r2SCAN+D3(BJ)-ATM gives InKGe2O6(001) surface (space group C2/c) (5.4 Å slab) a specific surface energy of 1.2 J/m². PET-OMat-S (machine-learned potential) predicts that Ga3InPdSr (space group Cmcm) has a θ_D^el of 229.2 K.